Within RPBE+D3, SiSeS (Ima2, orthorhombic) (remark: doubtful: it includes the strain energy of another functional's geometry) is found to have a mixing enthalpy with respect to Ibam SiSe2 and Ibam SiS2 of 4.401 meV atom⁻¹.